When CaScO(AsO4) [C2/c] is calculated with DFT-r2SCAN (remark: elastically unstable), the elastic constant (C11) is 143 GPa, the elastic constant (C12) is 59.0 GPa, the elastic constant (C13) is 46.3 GPa, the elastic constant (C22) is 235 GPa, the elastic constant (C23) is 73.0 GPa and the elastic constant (C33) is 169 GPa.